rhombohedral Ti2CS in R3m, rhombohedral, keeping the Hf2CS lattice | DFT-PBEsol | ρ0λ along c: 97.12 10⁻¹⁶ Ω m²
tetragonal Sc2NbAlC in P4/mmm, tetragonal, keeping the Sc2ZrAlC lattice | DFT-r2SCAN | ρ0λ along c: 11.73 10⁻¹⁶ Ω m²
tetragonal TiTaAu in P4/nmm, tetragonal | DFT-r2SCAN | ρ0λ along c: 18.43 10⁻¹⁶ Ω m²
trigonal Sc3C2 in P-3m1, trigonal | DFT-PBEsol | ρ0λ along c: 242.4 10⁻¹⁶ Ω m²
hexagonal TiBC in P6_3/mmc, hexagonal, keeping the ScBC lattice | r2SCAN+D3(BJ)-ATM | ρ0λ along c: 5.867 10⁻¹⁶ Ω m²
tetragonal BaNbAuAs2 in I-4m2, tetragonal, keeping the BaNbNiAs2 lattice | DFT-r2SCAN | ρ0λ along c: 34.66 10⁻¹⁶ Ω m²
LaNi3Si in P4mm | DFT-r2SCAN | ρ0λ along c: 14.36 10⁻¹⁶ Ω m²
LaPt2Zn3 in P6/mmm, on the lattice of SrPt2Zn3 | DFT-PBEsol | ρ0λ along c: 6.778 10⁻¹⁶ Ω m²
trigonal Sc3Sb2Se in P-3m1, trigonal | DFT-r2SCAN | ρ0λ along c: 39.63 10⁻¹⁶ Ω m²
tetragonal Ba2RuAgC in P4/mmm, tetragonal | DFT-PBEsol | ρ0λ along c: 7.418 10⁻¹⁶ Ω m² | Hill-averaged Poisson ratio: 0.324 | longitudinal sound velocity vl (polycrystalline): 3.660 km/s | polycrystalline transverse sound velocity: 1.867 km/s | Debye temperature derived from elastic moduli: 211.8 K
La2SbO2 in I4/mmm | DFT-r2SCAN | ρ0λ along c: 6130 10⁻¹⁶ Ω m²
AuB3 in P-6m2 | DFT-r2SCAN | ρ0λ along c: 35.07 10⁻¹⁶ Ω m²
PtB in I4/mmm | DFT-PBEsol | ρ0λ along c: 55.05 10⁻¹⁶ Ω m²
hexagonal CaZnSi in P6_3/mmc, hexagonal | DFT-PBEsol | ρ0λ along c: 61.62 10⁻¹⁶ Ω m²
trigonal SrYAu2Ga2 in P-3m1, trigonal | DFT-r2SCAN | ρ0λ along c: 21.19 10⁻¹⁶ Ω m²
tetragonal CuPdP in P4/nmm, tetragonal | DFT-PBEsol | ρ0λ along c: 11.38 10⁻¹⁶ Ω m²
hexagonal Be5Zr in P6/mmm, hexagonal | DFT-r2SCAN | ρ0λ along c: 19.59 10⁻¹⁶ Ω m²
tetragonal HfNiSi in I4/mmm, tetragonal | DFT-r2SCAN | ρ0λ along c: 7.560 10⁻¹⁶ Ω m²
tetragonal LaCuZnGe2 in I-4m2, tetragonal | DFT-PBEsol | ρ0λ along c: 14.52 10⁻¹⁶ Ω m²
trigonal Cu3In2 in P-3m1, trigonal | DFT-r2SCAN | ρ0λ along c: 14.26 10⁻¹⁶ Ω m²
tetragonal Pd3CuZn2 in P4/mmm, tetragonal | DFT-PBEsol | ρ0λ along c: 15.22 10⁻¹⁶ Ω m²
MgRh2PdB in P4/mmm | DFT-r2SCAN | ρ0λ along c: 12.59 10⁻¹⁶ Ω m²
ScHfNi in P4/nmm, on the lattice of YHfNi | DFT-r2SCAN | ρ0λ along c: 15.91 10⁻¹⁶ Ω m²
Ru3CuAl2 in P3m1 | DFT-r2SCAN | ρ0λ along c: 15.08 10⁻¹⁶ Ω m²
tetragonal LaOsGe3 in I4mm, tetragonal | DFT-PBEsol | ρ0λ along c: 13.11 10⁻¹⁶ Ω m²
tetragonal Mg3ZnIn2 in P4/mmm, tetragonal | DFT-r2SCAN | ρ0λ along c: 8.711 10⁻¹⁶ Ω m²
tetragonal MgCuIn in I4mm, tetragonal | DFT-PBEsol | ρ0λ along c: 32.80 10⁻¹⁶ Ω m²
tetragonal TaNb2Pt3 in P4/mmm, tetragonal | DFT-r2SCAN | ρ0λ along c: 9.678 10⁻¹⁶ Ω m²
tetragonal CuNiSn4 in P4/mmm, tetragonal | DFT-PBEsol | ρ0λ along c: 10.25 10⁻¹⁶ Ω m²
tetragonal HfPdNi2Ge2 in P4mm, tetragonal, +2% isotropic strain within the (001) plane | DFT-r2SCAN (remark: doubtful: two programs disagree under PBEsol) | ρ0λ along c: 14.72 10⁻¹⁶ Ω m²
Pt2Al3 in I4/mmm, on the lattice of Ru2Al3 | DFT-PBEsol | ρ0λ along c: 14.85 10⁻¹⁶ Ω m²
Ta2Nb2CN in P3m1 | DFT-r2SCAN | ρ0λ along c: 9.794 10⁻¹⁶ Ω m²